Calculated properties

wurtzite AlN with 8.33% Sc on the cation sublattice, (0001) film at -3% biaxial strain, one quasi-random Al44Sc4N48 cell, uniform polarization reversal through the layered hexagonal structure / r2SCAN / switched charge density along c divided by two (Ps): 144.5 μC cm⁻²
gaseous AlBr3(OMe2) / PBE0-D3(BJ) / electric dipole moment: 6.21 D / HOMO energy level: -7.86 eV / calculated energy difference between the LUMO and the HOMO: 7.24 eV / zero point energy: 227.0 kJ mol⁻¹ / absolute entropy at 298 K (standard state): 454 J/(mol K) / wavenumber of the strongest IR-active mode in the harmonic approximation: 458 cm⁻¹
amorphous Al2O3 surface with an OH density of 7.2 nm⁻², reaction SiMe3(NMe2) → SiMe3* + NMe2* (SiMe3(NMe2) = (dimethylamino)trimethylsilane), 1.11 nm² cell, gas at 10 Pa / transition-state theory on r2SCAN+rVV10 (remark: this method missed its lab check on sticking probabilities; one patch of a glass that a learned potential made; the product can fall back, so it assumes a further step that takes 1 s; the slab has a lower form; with estimated vibrations) / log10 of the site-normalized net reaction rate in s⁻¹ at 150 °C, with competing channels neglected: -17.4 / log10 of the site-normalized net reaction rate in s⁻¹ at 250 °C, with competing channels neglected: -17.1 / log10 of the site-normalized net reaction rate in s⁻¹ at 350 °C, with competing channels neglected: -16.9 / log10 of the site-normalized net reaction rate in s⁻¹ at 450 °C, with competing channels neglected: -16.8
F-covered Ru(0001) (8.9 F atoms per nm² on the terrace), etch step *RuF4 + *F → RuF5(g) (the Ru is an adatom, and takes F from the terrace), 1.01 nm² cell / transition-state theory on r2SCAN+rVV10 (remark: not checked against measurements; the products lie above the transition state) / log10 of the rate constant in reciprocal seconds for surmounting the barrier from the start of the path, at 25 °C: 1.7 / log10 of the rate constant in reciprocal seconds for surmounting the barrier from the start of the path, at 250 °C: 6.7 / log10 of the rate constant in reciprocal seconds for surmounting the barrier from the start of the path, at 600 °C: 9.3
vacancy-compensated Ge-doped zinc-blende Al0.75Sc0.25N (Ge on 6.25% and vacancies on 2.08% of cation sites), stress-free, one quasi-random Al32Sc12Ge3N48 cell / r2SCAN (remark: not checked against measurements) / a lattice parameter: 4.506 Å
wurtzite AlN with Ga on 12.5% of the cation sites and Gd on 12.5% of the cation sites, stress-free, one quasi-random Al36Ga6Gd6N48 cell, single domain / PBEsol (remark: not checked against measurements) / piezoelectric constant e33: 1.58 C m⁻² / piezoelectric constant e31: -0.63 C m⁻² / piezoelectric constant e15: -0.41 C m⁻² / e31,f: -1.25 C m⁻²
a 7-layer stack of H-MoTe2 in AbA BcB CaC AbA BcB CaC AbA stacking, sites lettered from the bottom, anions in capitals / rev-vdW-DF2 with spin-orbit coupling (remark: not checked against measurements) / change in average atomic-site electrostatic potential from layer 1 to layer 2 (numbered from the bottom up): -49.8 mV / change in average atomic-site electrostatic potential from layer 2 to layer 3 (numbered from the bottom up): -59.8 mV / change in average atomic-site electrostatic potential from layer 3 to layer 4 (numbered from the bottom up): -59.7 mV / change in average atomic-site electrostatic potential from layer 4 to layer 5 (numbered from the bottom up): -59.7 mV / change in average atomic-site electrostatic potential from layer 5 to layer 6 (numbered from the bottom up): -59.8 mV / change in average atomic-site electrostatic potential from layer 6 to layer 7 (numbered from the bottom up): -65.8 mV
hydrogen loss from adsorbed N2H4 (N2H4* → NH2NH* + H*) on the Ir(111) slab carrying 1.9 preadsorbed C5H4Me groups per nm², 1.61 nm² cell / r2SCAN+rVV10//rev-vdW-DF2 (remark: the same calculation in rev-vdW-DF2 missed its lab check on clean surfaces' barriers; any barrier to entering the layer is left out) / apparent activation barrier, referenced to the gas-phase reactant: -0.70 eV
O/W(110) at a coverage of 4.7 atoms/nm², recoil ejection of O from the surface, kick along the outward normal to the O atom, which has 3 O-W bonds to the surface and lies 0.01 Å below the highest atom, 0.85 nm² cell at 0 K, one trajectory after a recoil of 7.779 eV / r2SCAN molecular dynamics / ΔE_pot(t = 5.76 fs): 1.67 eV / ΔE_pot(t = 12.83 fs): 4.47 eV / ΔE_pot(t = 22.98 fs): 6.19 eV / ΔE_pot(t = 34.59 fs): 6.80 eV / ΔE_pot(t = 52.06 fs): 7.12 eV
gas-phase DEA reaction POBr + e⁻ → PO + Br⁻ / CCSD(T)//ωB97X-D3(BJ) (remark: not checked against measurements) / thermochemical onset at 0 K: -0.25 eV
gas-phase DEA reaction P(O)H + e⁻ → PO + H⁻ / r2SCAN-D4//ωB97X-D3(BJ) (remark: not checked against measurements) / thermochemical onset at 0 K: 2.01 eV
single O-for-Ti substitution 0.2 Å under the mixed Si–Ti termination of Ti5Si3(0001), O relaxes off the site / rev-vdW-DF2 / vertical position of O above the clean surface's outermost atoms: -1.46 Å / off-centre displacement of the oxygen atom: 2.32 Å / r(O–nearest Ti): 2.05 Å / Bader effective charge of O: -1.33 e / maximal displacement magnitude among host atoms: 0.37 Å
H-Ge(110) surface with each top Ge atom singly terminated, etch step (*Ge)(*GeH)2GeH + H2(g) → (*Ge)(*GeH)GeH2 + *GeH2 (H2 breaking the Ge-Ge chain bond), 1.36 nm² cell / r2SCAN+rVV10 (remark: this method missed its lab check on barriers) / forward barrier from the adsorbed state: 2.87 eV / transition-state energy minus the sum of the isolated reactant energies: 2.84 eV / reverse barrier: 1.89 eV
O vacancy occupied by two H in amorphous In-Ga-Zn oxide with In:Ga:Zn = 4:1:1, 7 sampled sites that can trap electrons, Fermi level at the conduction band minimum / DD-PBE0 (remark: a learned potential made the glass; not checked against measurements) / sites stable in the +2 charge state, as a share of all sites: 100 %
P1 Pt1 Sc1 [Pnma, No. 62], r2SCAN structure, axes b < a < c / LAK + Boltzmann transport with a constant mean free path (remark: the same calculation in r2SCAN missed its lab check; its Fermi surface is small, so slight doping could change this greatly) / Hall carrier concentration nH at 295 K (from the magnitude of the mean RH): 0.324 ×10²² cm⁻³ / μH(295 K) per nm of mean free path: 1.16 cm²/Vs
the gas-phase dissociative electron attachment e⁻ + C2HF → CF + CH⁻, parent molecule: fluoroacetylene / B2GP-PLYP-D3(BJ)//ωB97X-D3(BJ) (remark: not checked against measurements) / thermochemical onset at 0 K: 6.33 eV
metathesis reaction RhCl(CO)2 + SiH2Cl2 → RhH(CO)2 + SiHCl3 in the gas phase / PW6B95-D3(BJ)//ωB97X-D3(BJ) (remark: not checked against measurements) / molar reaction enthalpy ΔrH at T = 298 K: -9.8 kJ mol⁻¹
the Ni adatom on Ni/Si-terminated fluorite NiSi2(331), ideal cut, lowest-energy termination / r2SCAN (remark: not checked against measurements; a lower path may exist; this ideal face wouldn't be stable in equilibrium) / Vineyard pre-exponential factor of the jump rate along [-110]: 9.3 THz / magnitude of the imaginary mode frequency at the saddle point for the hop along [-110]: 2.8 THz
a-InGaZnO (In:Ga:Zn = 10:1:1), O atom (neighbours Ga at 1.80 Å (which has 3 O), In at 2.11 Å (5 O), In at 2.11 Å (5 O); 3.14 Å from the defect) at an O vacancy (charge +1; the missing O was bonded to 3 In and 1 Ga; nearest metals Ga at 1.9 Å, In at 2.3 Å, In at 2.5 Å, In at 2.8 Å and In at 3.5 Å) / HSE06 on r2SCAN geometries (remark: not checked against measurements; a learned potential made the glass; this form is never the stable one in HSE06) / ¹⁷O a_iso: -42.3 MHz / smallest-magnitude principal component of the oxygen-17 hyperfine interaction: -34.9 MHz / ¹⁷O hyperfine coupling Ayy (intermediate-magnitude principal value): -35.4 MHz / largest-magnitude ¹⁷O A-tensor principal component: -56.6 MHz
corundum-type gallium(III) oxide, substitutional In impurity at the Ga site, neutral / HSE06 / smallest eigenvalue of the on-site force-constant matrix of In: 17.8 eV/Å² / middle eigenvalue of the on-site force-constant matrix of In: 24.8 eV/Å² / on-site force constant of In along the stiffest direction: 24.8 eV/Å²
clean Cu(111), reaction HfCp(NMe2)3 → C11H22HfN3* + H* (by C-H scission; HfCp(NMe2)3 = (cyclopentadienyl)tris(dimethylamido)hafnium) at a full inhibitor layer of pyrrole (bound by pyrrole → C4H4N* + ½ H2; 4.0 per nm²), less one molecule per cell,, 1.48 nm² cell, gas at 10 Pa / transition-state theory on optB88-vdW//r2SCAN+rVV10 (remark: not checked against measurements; a product has no bond to the surface, and might desorb; with estimated vibrations) / log10 of the backward rate constant (s⁻¹) at 250 °C: 10.4
gas-phase DEA reaction SiOCl2 + e⁻ → SiCl2 + O⁻ / B2GP-PLYP-D3(BJ)//ωB97X-D3(BJ) (remark: not checked against measurements) / thermochemical onset at 0 K: 4.09 eV
cyclo[CH2CH2CH2CH2CH2CH2CHCH] adsorbed on the Al-terminated (001) surface of θ-CuAl2 / optB88-vdW//rev-vdW-DF2 (remark: the same calculation in rev-vdW-DF2 missed its lab check on binding energies) / harmonic ΔG_ads at 200 °C, 10 Pa: 0.08 eV / harmonic ΔG_ads at 300 °C, 10 Pa: 0.37 eV / harmonic ΔG_ads at 400 °C, 10 Pa: 0.65 eV
gas-phase dissociative electron attachment e⁻ + P(NMe2) → P + NMe2⁻ / CCSD(T)//ωB97X-D3(BJ) (remark: not checked against measurements; spin-contaminated) / thermochemical onset at 0 K: 2.26 eV